DFT results

Task: estimate the transition-state theory on HSE06-D3(BJ)//r²SCAN+rVV10 with a CCSD(T) cluster correction result for the reaction O-H* + SiH2Me2 → O-SiHMe2* + H2 (first ligand exchange) on a-SiO2 surface with an areal OH density of 4.1 × 10¹⁴ cm⁻² (1.45 nm² cell) (remark: r2SCAN+rVV10 missed its lab check on barriers; one patch of a glass that a learned potential made).
Answer: log10 of the rate constant (s⁻¹) for reaction from the adsorbed state at 300 °C -3.1 and log10 of the rate constant (s⁻¹) for reaction from the adsorbed state at 400 °C -0.9